DFT results

1. a shorted capacitor of wurtzite Al0.67Sc0.33N (0001) between Ti-ended TiN(111) electrodes, 16 cation planes thick, ordered alloy with zigzag chains of the rarer cation, rock-salt TiN strained to fit the film, abrupt single-domain model, at the interface that the polarization points away from: r2SCAN+rVV10 (remark: not checked against measurements; the electrode is strained by up to 5.6%) Sc(film)–Ti(electrode) contacts per unit interface area 14.5 per nm², smallest interatomic separation between film-side Sc and electrode-side Ti 2.69 Å, average Sc–Ti contact length (Sc in the film, Ti in the electrode) 3.18 Å
2. shorted thin-film capacitor of wurtzite-structured Al0.67Sc0.33N(0001) with Ti-terminated TiC(111) as top and bottom electrodes, 8 cation planes thick, ordered alloy with zigzag chains of the rarer cation, rock-salt TiC strained to fit the film, abrupt single-domain model, at the interface that the polarization points toward: r2SCAN+rVV10 (remark: not checked against measurements; the electrode is strained by up to 7.1%) Sc(film)–Ti(electrode) contacts per unit interface area 10.9 per nm², smallest interatomic separation between film-side Sc and electrode-side Ti 3.06 Å, average Sc–Ti contact length (Sc in the film, Ti in the electrode) 3.06 Å